| Crystal | System | Functional | Remark | Direct multiphonon-emission cross section for valence-band hole capture at 300 K, q = -1 [cm²] |
|---|---|---|---|---|
| monoclinic hafnia | H interstitial, total magnetization (μB): 1 for q = 0, 0 for q = -1 | HISS + one-dimensional multiphonon theory with HSE06 coupling | one charge is never the lowest (negative U); one vibration describes it poorly; the host also self-traps holes; other routes probably dominate; near or past the s-wave limit, so it only shows fast capture; depends on where the coupling is taken; such values missed their lab check badly, and real capture can be far faster | 5.8e-18 |